Computed values

Crystal  Case  Functional  Remark  O 1s XPS binding energy shift (initial-state approximation) referenced to the mean of all O sites in the defect-free film [eV]  Initial-state O 1s core-level binding energy shift relative to the same atom in the defect-free structure [eV]
InGaZnO₄ (amorphous, quench rate = 270 K/ps)  O atom (bonded to 2 Ga and 2 Zn; 3.95 Å from the defect) at interstitial H (charge -1; as a hydroxyl; nearest metals Ga at 2.2 Å, Ga at 2.3 Å, Ga at 2.6 Å, Zn at 2.7 Å and Ga at 2.8 Å)  r2SCAN meta-GGA  not checked against measurements; a learned potential made the glass; metals trap two of the electrons, and in HSE06 such forms are almost never as stable as charge +1; includes a lasting rearrangement of the glass; without the cell's charged background, about 0.2 eV higher per unit of positive charge; with the core hole its sign may differ  0.47  0.56
amorphous InGaO_x (In/Ga = 1/1)  O atom (bonded to 1 In and 2 Ga; 3.90 Å from the defect) at interstitial H (charge +1; as a hydroxyl; nearest metals Ga at 2.4 Å, In at 2.6 Å, In at 2.6 Å, In at 2.9 Å and In at 3.2 Å)  r2SCAN meta-GGA  not checked against measurements; a learned potential made the glass; without the cell's charged background, about 0.2 eV higher per unit of positive charge; with the core hole its sign may differ  0.43  0.01